First-principles data

Zr(CH₃NCH₂) adsorbed on Al-terminated D023-ZrAl₃(110) | rev-vdW-DF2 | d(Zr–N) in the adsorbate: 2.23 angstrom | d(C–N) in the adsorbate: 1.46 angstrom